According to r2SCAN, Sc2YH3I6 (space group Cm, monoclinic) (remark: doubtful: it includes the strain energy of another functional's geometry) has an enthalpy of mixing ΔH_mix from the R3m end members ScHI2 and YHI2 of 7.435 meV atom⁻¹.